First-principles data

Compound  System  Functional  Remark  Initial-state In 1s binding-energy shift (relative to its element's mean in the defect-free film) [eV]  Initial-state In 1s binding-energy shift (relative to the same atom without the defect) [eV]
low-density a-InGaZnO4 (ρ = 5.24 g/cm³)  In atom (bonded to 5 O; 2.59 Å from the defect) at interstitial H (charge +1; as a hydroxyl; nearest metals In at 2.6 Å, In at 2.6 Å, In at 2.9 Å, Ga at 3.1 Å and In at 3.1 Å)  r²SCAN  not checked against measurements; a learned potential made the glass; without the cell's charged background, about 0.2 eV higher per unit of positive charge; with the core hole its sign may differ  0.07  0.14